SOGGA run on tetragonal NbW3 in P4/mmm finished: lowest q = 0 optical phonon frequency ν_opt (minus sign if imaginary) = 132.9 1/cm
PBEsol run on Mg2YSi2 in P4/mmm, -1.6% biaxial strain in the (001) plane finished: lowest q = 0 optical phonon frequency ν_opt (minus sign if imaginary) = 156.5 1/cm
PET-OMat-S+D3(BJ) (machine-learned potential) run on 4H-SnS2 in P6_3mc, [1-100], [11-20] shear strain component = +1.5% finished: lowest q = 0 optical phonon frequency ν_opt (minus sign if imaginary) = 27.21 1/cm
r2SCAN run on trigonal ordered Ga0.25Al0.75Sb in P3m1 finished: lowest q = 0 optical phonon frequency ν_opt (minus sign if imaginary) = 40.73 1/cm